Computed values

Ga4NP3 [R3m, no. 160], P-site Si (site 2 of 3), 1 of 12 replaced | r²SCAN | substitution energy: 1.96 eV
Y2LuScO6 (010) surface [P2_1/c, no. 14], film thickness 10.9 Å | HSE06 | computed band gap: 4.66 eV
TiTaIr2 [P4/mmm, no. 123] | vdW-DF-C09 | electronic DOS in a window of about ±0.4 eV centered on the Fermi energy: 0.594 states/eV per atom
HfPdAu2 [Pmmn, no. 59] | r²SCAN+rVV10 | V/N: 17.0 Å³ per atom